Calculated properties

Formula	Space group	Functional	Remark	Mixing energy relative to GeSn<sub>5</sub>N<sub>8</sub> and GeHf<sub>5</sub>N<sub>8</sub> in the Pm structure [meV/atom]
GeHfSn<sub>4</sub>N<sub>8</sub>	Pm	HSE06 hybrid DFT	doubtful: it includes the strain energy of another functional's geometry	14.06